compound	symmetry	system	method	calculated band gap [eV]
TiGaSb	Fdd2	+2.4% biaxial strain in the (010) plane	GGA-PBEsol	0.00